First-principles data

Q: What does r2SCAN molecular dynamics give for one impact of a neutral 75 eV Ar atom on Si(100)-(2×1), with one Br on each dimer atom (incident along the normal, aimed at a point 0.1 Å from the highest Si atom, on a line that passes 0.77 Å from Br 2.1 Å above the top and 0.10 Å from Si at the top, slab at 0 K, depths below the host's highest atom, negative above it) (remark: one trajectory, not a mean)?
A: The nearest-neighbor distance of the projectile at t = 19.6 fs is 1.50 Å, the nearest-neighbor distance of the projectile at t = 24.7 fs is 2.27 Å, the nearest-neighbor distance of the projectile at t = 66.2 fs is 2.15 Å, the nearest-neighbor distance of the projectile at t = 154 fs is 3.04 Å, the nearest-neighbor distance of the projectile at t = 212.4 fs is 2.70 Å and the nearest-neighbor distance of the projectile at t = 293.4 fs is 4.25 Å.